compound, space group, functional, DOS near E_F (about ±0.2 eV) [states/eV per atom]
HfZrCTe, P-3m1, rev-vdW-DF2, 0.226